DLPNO-CCSD(T)/CBS//B3LYP-D4 plus ωB97M-V/SMD solvation run on the aqueous cleavage of the Si-C bond of Si(OSiH3)3-CH3 (a cluster model of a low-k organosilicate) by F⁻, 3 further explicit waters, etchant at 1 mol/L, associative path (remark: this method missed its lab check; the change with temperature is unreliable; B3LYP-D4 and ωB97M-V disagree, so the saddle may be misplaced) finished: log10 of the reaction rate per bond in 1/s from the Eyring equation at 80 °C with 1 M etchant = -19.1
r2SCAN-D4/SMD//B3LYP-D4 run on H3PO4-induced Si–O bond rupture in the HSQ model compound SiH(OH)2–OSiH3 in aqueous media, 3 additional explicit water molecules, 1 M etchant, associative mechanism (remark: this method missed its lab check; the change with temperature is unreliable) finished: log10 of the reaction rate per bond in 1/s from the Eyring equation at 80 °C with 1 M etchant = 1.4, log10 of the reaction rate per bond in 1/s from the Eyring equation at 160 °C with 1 M etchant = 1.7
ωB97M-V/C-PCM//B3LYP-D4 run on Ge–O hydrolysis of SiGe oxide by liquid water (cluster model: Ge(OH)3-OSiH3), 3 additional explicit water molecules, pure water, associative mechanism (remark: this method missed its lab check; the change with temperature is unreliable) finished: log10 of the per-bond transition state theory rate in s⁻¹ at 80 °C in pure H2O = 3.0, log10 of the per-bond transition state theory rate in s⁻¹ at 160 °C in pure H2O = 2.9
LC-ωPBE-D3(BJ)/SMD//B3LYP-D4 run on F⁻-induced Ge–Sn bond scission in the GeSn model cluster GeF3-SnH3 in water, 3 additional explicit water molecules, 1 M etchant, associative mechanism (remark: this method missed its lab check; the change with temperature is unreliable) finished: log10 of the reaction rate per bond in 1/s from the Eyring equation at 80 °C with 1 M etchant = -8.2